Mg-substituted Pbca Hf₀.₇₅Zr₀.₂₅O₂ (antipolar orthorhombic), Mg/(all cations) = 3.12%, compensating O vacancy site fraction = 1.56% (stress-free, Hf₂₃Zr₈MgO₆₃ SQS supercell, one configuration) was studied in HSE06 on r2SCAN+rVV10 geometries (remark: not checked against measurements), where its calculated energy gap (counting any defect levels) equals 5.49 eV.
Within HSE06 on r2SCAN+rVV10 geometries, polar orthorhombic ZrO₂ (space group Pca2₁) (0% biaxial strain relative to the polar phase's (011) plane, lowest-energy orientation for this phase) (remark: not checked against measurements) is found to have a calculated energy gap of 5.52 eV.
Within DFT (LDA), Ga-doped tetragonal (P42/nmc) Hf₀.₅Zr₀.₅O₂ with Ga on 12.5% of cation sites and compensating vacancies on 3.12% of O sites (coherent with the (001) plane of the polar phase at 0% biaxial strain, in its own most stable orientation, one SQS supercell (Hf₁₄Zr₁₄Ga₄O₆₂)) (remark: not checked against measurements; the tetragonal cell is distorted, and is tetragonal only on average) is found to have a calculated energy gap (counting any defect levels) of 3.70 eV.
Within HSE06 on r2SCAN+rVV10 geometries, Sr-substituted Pbca Hf₀.₅Zr₀.₅O₂ (antipolar orthorhombic), Sr/(all cations) = 6.25%, compensating O vacancy site fraction = 3.12% (coherent with the (001) plane of the polar phase at -2% biaxial strain, in its own most stable orientation, one SQS supercell (Hf₁₅Zr₁₅Sr₂O₆₂)) (remark: not checked against measurements) is found to have a calculated energy gap (counting any defect levels) of 5.51 eV.
Within HSE06 on r2SCAN+rVV10 geometries, polar orthorhombic Hf₀.₅Zr₀.₅O₂ (space group 29) with cation-site Al at 6.25% and compensating O vacancies on 1.56% of the O sublattice (+1% biaxially strained (001) film, disorder represented by a single Hf₁₅Zr₁₅Al₂O₆₃ SQS, concerted polarization flip via Pbcm as the oxygens pass between cations from one side of their plane to the other) is found to have a calculated energy gap (at the transition state) of 4.87 eV.
Within HSE06 on r2SCAN+rVV10 geometries, rock salt Zn0.67Mg0.33O with Ca on 8.33% of the cation sites (stress-free, one quasi-random Zn28Mg16Ca4O48 cell) (remark: this method missed its lab check) is found to have a calculated energy gap (counting any defect levels) of 3.66 eV.
Within HSE06 on r2SCAN+rVV10 geometries, Sc-substituted Pbca ZrO₂ (antipolar orthorhombic), Sc/(all cations) = 12.5%, compensating O vacancy site fraction = 3.12% (coherent with the (001) plane of the polar phase at -2% biaxial strain, in its own most stable orientation, one SQS supercell (Zr₂₈Sc₄O₆₂)) (remark: not checked against measurements) is found to have a calculated energy gap (counting any defect levels) of 5.24 eV.
layered hexagonal (held flat) ZnO with Cd on 8.33% of the cation sites (clamped to the wurtzite phase's (0001) plane at +1% biaxial strain, one quasi-random Zn44Cd4O48 cell) was studied in HSE06 on r2SCAN+rVV10 geometries (remark: this method missed its lab check), where its calculated energy gap (counting any defect levels) equals 2.62 eV.
B4 GaN with 2.08% As occupancy of the anion site (stress-free Ga₄₈N₄₇As supercell, coherent polarization reversal via the layered hexagonal structure) was studied in HSE06 on r2SCAN+rVV10 geometries, where its calculated energy gap (at the transition state) equals 2.39 eV.
Within HSE06 on r2SCAN+rVV10 geometries, wz-GaN:Mg,Zr with 16.7% Mg and 16.7% Zr as percentages of all cation sites ((0001) film, εxx = εyy = -2%, single SQS cell (Ga₃₂Mg₈Zr₈N₄₈), lowest unconstrained switching pathway found, 48 f.u. switched) is found to have a calculated energy gap (at the transition state) of 2.84 eV.
perovskite SrZrO₃ with 1 Sc and 1 Nb both substituting for Zr per 8 formula units (lowest-energy configuration found, relaxed to zero stress, space group P1̄) was studied in DFT-PBEsol (remark: not checked against measurements), where its calculated energy gap equals 2.98 eV.
w-Zn₀.₆₇Mg₀.₃₃O with 8.33% Al and 4.17% compensating vacancies on the cation sublattice (σ = 0, Zn₂₆Mg₁₆Al₄O₄₈ SQS (one configuration), homogeneous P reversal, wurtzite → h-BN-like → inverted wurtzite) was studied in HSE06 on r2SCAN+rVV10 geometries, where its calculated energy gap (at the transition state) equals 3.16 eV.
Y-substituted Pbca HfO₂ (antipolar orthorhombic), Y/(all cations) = 6.25%, compensating O vacancy site fraction = 1.56% (coherent with the (111) plane of the polar phase at +3% biaxial strain, in its own most stable orientation, one SQS supercell (Hf₃₀Y₂O₆₃)) was studied in r2SCAN+rVV10 (remark: not checked against measurements), where its calculated energy gap (counting any defect levels) equals 4.50 eV.
wurtzite-type Zn₀.₆₇Mg₀.₃₃O substituted with sodium on 8.33% of the cation sites and compensating oxygen vacancies on 4.17% of the oxygen sites (stress-free, Zn₂₈Mg₁₆Na₄O₄₆ SQS supercell, one configuration) was studied in DFT (LDA) (remark: the same calculation in HSE06 missed its lab check), where its calculated energy gap (counting any defect levels) equals 1.41 eV.
Sr-substituted Pbca ZrO₂ (antipolar orthorhombic), Sr/(all cations) = 6.25%, compensating O vacancy site fraction = 3.12% (coherent with the (001) plane of the polar phase at -2% biaxial strain, in its own most stable orientation, one SQS supercell (Zr₃₀Sr₂O₆₂)) was studied in DFT-r2SCAN (remark: not checked against measurements), where its calculated energy gap (counting any defect levels) equals 4.23 eV.
a bilayer of BiTeI (Te-Bi-I from the bottom) on BiTeI (I-Bi-Te from the bottom) in AcB AcB stacking (anion positions in capital letters, lowest atomic plane first) was studied in rev-vdW-DF2 (remark: not checked against measurements), where its calculated energy gap equals 1.02 eV.
Within DFT (LDA), the AbC AbC-stacked HfSSe/HfSe₂ heterobilayer with HfSSe on top, ordered S-Hf-Se from the bottom (stacking order: bottom → top, anions: uppercase, in-plane lattices: strained to match) (remark: not checked against measurements; rough, as the gap is nearly or fully closed) is found to have a calculated energy gap of 0.14 eV.
layered hexagonal (held flat) AlN with Zn on 8.33% of the cation sites and Hf on 8.33% of the cation sites (clamped to the wurtzite phase's (0001) plane at +2% biaxial strain, one quasi-random Al40Zn4Hf4N48 cell) was studied in HSE06 on r2SCAN+rVV10 geometries (remark: this method missed its lab check), where its calculated energy gap (counting any defect levels) equals 3.33 eV.
Within DFT (LDA), a parallel bilayer of MgCl2 on SnS2 in AbC AbC stacking (sites lettered from the bottom, anions in capitals, strained to a common lattice) (remark: not checked against measurements) is found to have a calculated energy gap of 1.47 eV.
Within DFT-r2SCAN, Li/P co-doped rocksalt GaN with 4.17% Li and 4.17% P on the cation sites (stress-free, Ga₄₄Li₂P₂N₄₈ SQS supercell, one configuration) (remark: the same calculation in HSE06 missed its lab check) is found to have a calculated energy gap (counting any defect levels) of 1.50 eV.
Within HSE06 on r2SCAN+rVV10 geometries, La-substituted Pbca HfO₂ (antipolar orthorhombic), La/(all cations) = 6.25%, compensating O vacancy site fraction = 1.56% (coherent with the (001) plane of the polar phase at +3% biaxial strain, in its own most stable orientation, one SQS supercell (Hf₃₀La₂O₆₃)) (remark: not checked against measurements) is found to have a calculated energy gap (counting any defect levels) of 5.66 eV.
Within HSE06 on r2SCAN+rVV10 geometries, wurtzite ZnO alloyed with Be at 8.33% of the cation sites ((0001) film, +1% biaxial strain, Zn₄₄Be₄O₄₈ SQS cell, homogeneous polarization switching via the h-BN-like structure) is found to have a calculated energy gap (at the transition state) of 3.02 eV.
Within HSE06 on r2SCAN+rVV10 geometries, lanthanum and tungsten co-doped tetragonal-phase Hf₀.₅Zr₀.₅O₂ (P42/nmc), at 12.5% and 6.25% of cation sites, respectively (stress-free, Hf₁₃Zr₁₃La₄W₂O₆₄ SQS supercell, one configuration) (remark: not checked against measurements; the tetragonal cell is distorted, and is tetragonal only on average) is found to have a calculated energy gap (counting any defect levels) of 4.38 eV.
polar orthorhombic Hf₀.₂₅Zr₀.₇₅O₂ (space group 29) with cation-site Sr at 3.12% and compensating O vacancies on 1.56% of the O sublattice (zero stress, single Zr₂₄Hf₇SrO₆₃ SQS, lowest-energy unconstrained switching path found, 32 f.u. reversed) was studied in HSE06 on r2SCAN+rVV10 geometries, where its calculated energy gap (at the transition state) equals 5.43 eV.
Sc,Mo co-doped antipolar orthorhombic Pbca Hf₀.₅Zr₀.₅O₂ with 12.5% Sc and 6.25% Mo on the cation sites (stress-free, Hf₁₃Zr₁₃Sc₄Mo₂O₆₄ SQS supercell, one configuration) was studied in HSE06 on r2SCAN+rVV10 geometries (remark: not checked against measurements), where its calculated energy gap (counting any defect levels) equals 3.02 eV.
polar orthorhombic Hf₀.₅Zr₀.₅O₂ (space group 29) with cation-site Ba at 6.25% and compensating O vacancies on 3.12% of the O sublattice ((111) film, -2% biaxial strain, one Hf₁₅Zr₁₅Ba₂O₆₂ SQS) was studied in HSE06 on r2SCAN+rVV10 geometries (remark: not checked against measurements), where its calculated energy gap (counting any defect levels) equals 5.37 eV.
Within HSE06 on r2SCAN+rVV10 geometries, an antiparallel bilayer of MoGe2N4 in AbBcBbA BaAcAaB stacking (sites lettered from the bottom, anions in capitals) (remark: not checked against measurements) is found to have a calculated energy gap of 1.34 eV.
(Zn, O)-codoped rock-salt Al₀.₆₇Sc₀.₃₃N with 4.17% of the cations replaced by Zn and 4.17% of the anions by O (stress-free, Al₃₀Sc₁₆Zn₂N₄₆O₂ SQS supercell, one configuration) was studied in DFT-PBEsol (remark: the same calculation in HSE06 missed its lab check), where its calculated energy gap (counting any defect levels) equals 1.28 eV.
perovskite BaTiO₃ with 1 Ba replaced by La and 1 Ti by Ga in a supercell of 8 formula units (one SQS supercell relaxed to zero stress, R3m symmetry) was studied in DD-PBE0 on r2SCAN+rVV10 geometries (remark: not checked against measurements), where its calculated energy gap equals 3.75 eV.
Within HSE06 on r2SCAN+rVV10 geometries, Pca2₁ HfO₂ with an uncompensated oxygen-vacancy concentration of 3.12% of the O sublattice (Hf₃₂O₆₂ supercell of a (001) film at +2% biaxial strain, uniform switching path where polar and spacer layers trade places in function) is found to have a calculated energy gap (at the transition state) of 2.15 eV.
the polar Pca2₁ phase of ZrO₂ with 6.25 cat.% Y and Cl on 3.12% of anion sites (stress-free, Zr₃₀Y₂O₆₂Cl₂ SQS supercell, one configuration) was studied in DFT-HSE06 (remark: not checked against measurements), where its calculated energy gap (counting any defect levels) equals 5.43 eV.
Within HSE06 on r2SCAN+rVV10 geometries, monoclinic (P21/c) HfO2 with Ca on 3.12% of the cation sites, compensating vacancies on 1.56% of the O sites and uncompensated vacancies on 3.12% of the O sites (stress-free, one quasi-random Hf31CaO61 cell) (remark: not checked against measurements; a structure wasn't relaxed in its final electronic state) is found to have a calculated energy gap (counting any defect levels) of 0.86 eV.